* alpha-Al2O3 in No. 167, Ni_{Al} defect, μ_tot(q = -1) = 2 μB, μ_tot(q = -2) = 1 μB: HSE06 (remark: such values missed their lab check) lattice relaxation energy in charge state -1, starting from the relaxed structure of charge state -2 1.54 eV, mean number of phonons emitted (Huang–Rhys factor) on relaxing in charge state -1 from the charge -2 geometry 30, effective harmonic phonon energy of the q = -1 potential energy curve in the -1/-2 configuration coordinate diagram 44 meV, lattice relaxation energy in charge state -2, starting from the relaxed structure of charge state -1 1.43 eV, mean number of phonons emitted (Huang–Rhys factor) on relaxing in charge state -2 from the charge -1 geometry 32, effective harmonic phonon energy of the q = -2 potential energy curve in the -1/-2 configuration coordinate diagram 37 meV
* monoclinic HfO2 in No. 14, Al_{Hf}-V_{O}, O site, CN = 3 (Hf), d_avg = 2.08 Å, M = 1 μB (q = +2), 0 μB (q = +1), metastable at q = +1: HISS (remark: from an extrapolated curve; such values missed their lab check) lattice relaxation energy in charge state +2, starting from the relaxed structure of charge state +1 1.68 eV, mean number of phonons emitted (Huang–Rhys factor) on relaxing in charge state +2 from the charge +1 geometry 67